Task: estimate the r2SCAN result for Y5Sc3As2P6 [R-3m].
Answer: D_calc 4.346 g/cm3, ⟨d_NN⟩ 2.769 Å, cell length a 7.910 Å, length of lattice vector c 19.35 Å, average distance from As to its 6 nearest neighbors 2.797 Å and average distance from P to its 6 nearest neighbors 2.796 Å